DFT results

AsSc₄Se₄ [I4/m, No. 87] | DFT-r2SCAN | shear modulus 46 GPa | Young's modulus 113 GPa